Within r²SCAN, orthorhombic LiY3Ga (space group No. 63) is found to have an energy of formation of -0.29 eV/atom.
Within RPBE against the same mixture relaxed again, SrCoGe3 (space group I4mm) (compare: mixture) is found to have an energy in RPBE above the mixture of its competing phases of -11 meV per atom.
Within DD-r²SCANH, monoclinic Ca5P8 (space group No. 12) is found to have an excess of the least direct gap over the band gap by DD-r2SCANH of 0.03 eV.
Ag2HgGeTeS3 (space group Cm) was studied in r²SCAN+rVV10, harmonic, where its lowest phonon among the waves that double the cell (negative if imaginary) by r2SCAN equals 18 cm⁻¹, its highest phonon at Γ without the LO shift by r2SCAN equals 377 cm⁻¹, its lowest optical phonon at Γ (negative if imaginary) by r2SCAN equals 15 cm⁻¹, its mean phonon frequency by r2SCAN equals 155 cm⁻¹, its zero-point energy by r2SCAN equals 28.8 meV per atom and its ratio of the lowest phonon gap's upper edge to its lower (1 if there is no gap) by r2SCAN equals 1.08.